First-principles data

Hf1 N4 Sc1 Ti2 in P2/m, #10 | PET-OMat-S (machine-learned potential) | formation energy: -1.8 eV/atom
Mg8SeTe7 in R3m | PBEsol+D3 (remark: doubtful: it includes the strain energy of another functional's geometry) | formation energy: -0.8 eV/atom
N3 Ta1 V2 in R32, #155 | DFT (LDA) (remark: doubtful: it includes the strain energy of another functional's geometry) | formation energy: -1.6 eV/atom
Nb1 Ni4 Ru2 Si10 W1 in C2, #5 | DFT-PBEsol | formation energy: -0.4 eV/atom
Co1 Ni1 Pt1 Si3 in Pmm2, #25 | PET-OMat-S (machine-learned potential) (remark: doubtful: it relaxed to a cell whose proportions differ from the given one's by over 8%) | formation energy: -0.4 eV/atom
Bi2 Br1 Cl1 O8 Sb4 in I4/mmm, #139 | SevenNet-l3i5 (machine-learned potential) | formation energy: -1.2 eV/atom
C1 N5 Nb1 Ta1 W4 in Pm, #6 | DFT-HSE06 | formation energy: -0.5 eV/atom
aluminum arsenate (AlAsO4) in P1, #1 | WC (remark: doubtful: it includes the strain energy of another functional's geometry) | formation energy: -1.6 eV/atom; vs measured: AlAsO4 (P3121): formation enthalpy -1431.1 kJ/mol (298.15 K)
CaCuBi in Pnma | PET-OMat-S (machine-learned potential) | formation energy: -0.4 eV/atom
Ni2 Pt7 in P-31m, #162, spins ferromagnetic | DFT-r2SCAN (remark: doubtful: it includes the strain energy of another functional's geometry) | formation energy: -0.1 eV/atom
Ni4 Re1 in I4/m, #87 | PET-OMat-S (machine-learned potential) | formation energy: -0.1 eV/atom
Ag1 Co4 Ti5 in P4/mmm, #123 | DFT-PBEsol | formation energy: -0.3 eV/atom
Hg3 Mg3 Se5 Te1 in P3m1, #156 | DFT (LDA) | formation energy: -0.7 eV/atom
As1 P1 S4 Te2 in P1, #1 | DFT-PBEsol | formation energy: 0.0 eV/atom
Hf2 S2 Se1 Te1 in Pmc21, #26 | r2SCAN+rVV10 (remark: doubtful: it includes the strain energy of another functional's geometry) | formation energy: -1.6 eV/atom
Au3 Sn4 in C2/m, #12 | DFT-PBEsol | formation energy: -0.2 eV/atom
GeH4 in I-43m | r2SCAN+D3(BJ) | formation energy: 0.1 eV/atom
Co4 Ir1 in I4/m, #87 | DFT (LDA) (remark: doubtful: it includes the strain energy of another functional's geometry) | formation energy: 0.1 eV/atom
Mo1 S5 Te1 W2 in P3m1, #156 | HSE06+D3(BJ) (remark: doubtful: it includes the strain energy of another functional's geometry) | formation energy: -0.8 eV/atom
CoNiGe2 in P21/m | DFT-PBEsol | formation energy: -0.2 eV/atom
Br6 C4 in C2/m, #12 | HSE06+D3(BJ) | formation energy: 0.3 eV/atom
As1 Cs2 P1 Si1 in Ima2, #46 | PBEsol+D3 (remark: doubtful: it includes the strain energy of another functional's geometry) | formation energy: -0.6 eV/atom
Ag1 Al2 La1 Pt2 in P-3m1, #164 | DFT (LDA) (remark: doubtful: it includes the strain energy of another functional's geometry) | formation energy: -0.9 eV/atom
Nb2WVSe8 in Cmmm | DFT-r2SCAN | formation energy: -0.6 eV/atom
Co6 Ge3 Pd2 Si1 in P3m1, #156 | PET-OMat-S (machine-learned potential) | formation energy: -0.2 eV/atom
Al1 As2 B4 N3 in R3m, #160 | SCAN+rVV10 | formation energy: -0.3 eV/atom
AlB2-type TaB2 in P6/mmm | DFT-r2SCAN | formation energy: -0.7 eV/atom; vs measured: formation enthalpy -50.2 kcal/mol
Ga1 Pt1 U1 in P-62m, #189 | DFT-HSE06 | formation energy: -1.1 eV/atom
Cd3 Mg3 S2 Te4 in P3m1, #156 | PET-OMat-S (machine-learned potential) | formation energy: -0.7 eV/atom
Sc4SeTe5 in Imm2 | DFT-PBEsol | formation energy: -1.0 eV/atom
Cl1 F6 Li1 in R-3, #148 | DFT-r2SCAN | formation energy: -1.1 eV/atom
C6H28N6S6Ge2 in P-1, #2 | DFT (LDA) (remark: doubtful: the cell isn't fully relaxed) | formation energy: -0.5 eV/atom